First-principles data

Cl in place of Al at the RuAl(110) / TiN(111) (Ti-terminated) coincidence interface, 1.64 nm² of interface per solute atom, surface cell ratio 13:21, relative rotation 11.3°, residual TiN strain 1.7% / -1.2%; r²SCAN (remark: this method missed its lab check; an idealized interface, with no sites tried inside the TiN; a lower, rearranged form isn't counted; the conductor would break within itself first); Rice-Wang ΔW$_{sep}$ per solute, solute retained on the cleaved TiN surface (< 0 embrittling) -3.56 eV; solute effect on work of separation, ΔW$_{sep}$ per unit area, solute on the TiN cleavage surface -0.35 J m⁻²
amorphous Al2O3 with 7.2 F per nm², Al atom (bonded to 2 C, and to F of the surface) of intact adsorbed AlMe3, coverage 0.90 per nm²; r²SCAN+rVV10 (remark: one small patch, and a learned potential made the glass; the surface is metastable, as it has a lower form; partly dissociated, with a bond stretched by over 18%; at best metastable, as a reacted form is lower; a bond of the surface opens); internuclear distance of the aluminum-carbon bond 1.93 Å; length of the Al-F bond to the substrate 1.81 Å; height along the surface normal, measured from the adsorbate-free slab's topmost heavy atom 1.7 Å
substrate-free ZrO$_2$ film 4 cation layers thick, cut parallel to the (111) plane of the cubic Fm-3m crystal, uncovered surfaces, symmetry kept fixed; HSE06 on r²SCAN+rVV10 geometries (remark: not checked against measurements); E(parent bulk) − E(monoclinic P21/c bulk) 169.9 meV per cation
4H-SiC(000-1) surface covered with H atoms, neutral S atom on C's site, cell area 0.98 nm²; HSE06-D3(BJ)//r²SCAN+rVV10 (remark: r2SCAN+rVV10 missed its lab check; a state is metallic, and so sensitive to the k-mesh; its electronic state is in doubt); segregation energy from the fifth atomic layer to the top atomic layer, with that site's H gone to the gas as ½ H2 (negative if favourable) -2.26 eV
amorphous In-Ga-Zn oxide (In:Ga:Zn = 4:1:1), O atom (bonded to 2 In, 1 Ga and 1 Zn; 3.73 Å from the defect) at an O vacancy (charge 0; the missing O was bonded to 4 In; nearest metals In at 1.7 Å, In at 1.9 Å, In at 2.4 Å, In at 2.7 Å and In at 3.5 Å); r²SCAN (remark: not checked against measurements; a learned potential made the glass; with the core hole its sign may differ); initial-state O 1s binding energy relative to the average for oxygen in the defect-free film 0.20 eV; O 1s binding energy shift in the initial-state approximation, relative to the same atom without the defect 0.07 eV
the aqueous cleavage of the Si-Si bond of Si(SiH3)(OH)2-SiH3 (a cluster model of silicon) by water (helped by NH3), 3 further explicit waters, etchant at 1 mol/L, associative path; B3LYP-D4/C-PCM (remark: this method missed its lab check); free energy difference at 25 °C between the two points that fix the ωB97M-V barrier (upper minus lower) 58.2 kJ/mol
amorphous In-Ga-Zn oxide (In:Ga:Zn = 4:2:3), O vacancy (charge +1; the missing O was bonded to 1 In, 1 Ga and 1 Zn; nearest metals Ga at 1.7 Å, In at 2.3 Å, Zn at 2.4 Å, In at 2.9 Å and Zn at 3.2 Å); r²SCAN (remark: not checked against measurements; a learned potential made the glass; it may ionize in a larger cell; this form is never the stable one in HSE06); rms width of the whole ESR spectrum from In, Ga and H hyperfine coupling 75.5 mT; overall ESR hyperfine broadening from In, Ga and H nuclei (standard deviation σ, single dominant nucleus excluded) 32.5 mT; PR_spin (fraction of cell, ≈170 atoms) 0.046
NH$_2$- and NH-terminated a-Si$_3$N$_4$ (rearranged structure), one impact of a neutral 15 eV Ar atom, incident along the normal, aimed at a point 0.1 Å from the highest Si atom, on a line that passes 0.60 Å from H 0.7 Å above the top and 0.66 Å from N at the top, slab at 0 K, depths below the host's highest atom, negative above it; r²SCAN molecular dynamics (remark: one trajectory, not a mean; a learned potential made the glass); depth coordinate of the projectile at time 1.3 fs -3.67 Å; depth coordinate of the projectile at time 8.8 fs -3.03 Å; depth coordinate of the projectile at time 16.3 fs -2.40 Å; depth coordinate of the projectile at time 24.8 fs -1.75 Å; depth coordinate of the projectile at time 29 fs -1.48 Å; depth coordinate of the projectile at time 36.1 fs -1.12 Å
an isolated pair of neutral Ne and Tl atoms, lowest electronic state found, head-on collision, by centre-of-mass energy; scalar-relativistic LDA (remark: not checked against measurements; lacks spin-orbit coupling, which matters here); internuclear separation at closest approach for E = 1 eV 2.063 Å; internuclear separation at closest approach for E = 3 eV 1.816 Å; internuclear separation at closest approach for E = 10 eV 1.534 Å; internuclear separation at closest approach for E = 30 eV 1.281 Å; internuclear separation at closest approach for E = 100 eV 1.007 Å
amorphous SiO2 with 4.1 OH per nm², carrying the product of O-H* + Mo(cht)(CO)3 → O-Mo(CO)3(cht·H)*, reaction Mo(CO)3(cht·H)* + H2 → MoH(CO)3(cht·H)* + H* (with that H on an atom that held the fragment), 1.45 nm² cell; r²SCAN+rVV10 (remark: not checked against measurements; a product has no bond to the surface, and might desorb; one patch of a glass that a learned potential made; other bonds change too; the reference surface relaxed to a lower form; the slab has a lower form); energy of the adsorbed products relative to the separated reactants 0.09 eV
SiH$_3$Cl adsorbed on the hydroxylated monoclinic HfO$_2$ (-111) surface (2.3 terminal OH/nm² and 2.3 bridging OH/nm²), coverage 0.76 per nm², reacted: split into SiH3 (on Hf and O) and Cl (on Hf), 1 Si-Cl bond opened; ωB97M-V//r²SCAN+rVV10 (remark: not checked against measurements; other products may be lower); reactive adsorption energy from the gas (negative if exothermic) -1.83 eV
a-InGaZnO$_4$ cooled at a rate of 3 × 10¹² K/s, O atom (bonded to 1 In, 1 Ga and 2 Zn at 1.89 to 2.19 Å), non-defective cell, melt-quench realization 7; r²SCAN with semicore states (remark: such values missed their lab check; a learned potential made the glass); NQCC C_Q for ¹⁷O 2.90 MHz